crystal; space group; case; method; remark; highest Γ-point phonon frequency [1/cm]
Al4C2SSe; #82; shear strain of +5.4% between the [100] and [001] directions; r2SCAN; without LO-TO splitting; 767